DFT results

| Formula | Symmetry | Functional | Result |
|---|---|---|---|
| Mg₂Pd₉W | P4/mmm | DFT (r2SCAN) | V/N 15.1 Å³ per atom |
| AlCo₅ | P6̄2m | DFT (r2SCAN) | calculated density 8.03 g/cc; formation energy with respect to competing phases 104 meV/atom; cohesive energy 4.61 eV atom⁻¹; DOS at the Fermi level 0.53 per eV per atom |